Calculated properties

With PBEsol, we obtain for W interface diffusion at the Mo(110) ∥ TaN(0001) CSL interface (WC-type TaN, Ta termination) (15:14 lattice match, 0.4° rotation, strains of 1.4% and -0.7% in TaN) (remark: the same calculation in r2SCAN missed its lab check; an idealized interface) an energy difference between substitutional W and the most stable state of W there of 0.00 eV and a relative stability of the W_Mo–V_Mo pair (energy above the most stable W state there) of 2.85 eV.